DFT results

- hexagonal AuLuGe (P63mc): RPBE (remark: doubtful) density of states N(E) averaged over approximately E_F ± 0.2 eV 0.144 states/eV per atom
- rhombohedral LaKTe2 (R-3m): PBEsol (remark: without LO-TO splitting) highest-frequency Γ mode without LO–TO splitting 146 cm⁻¹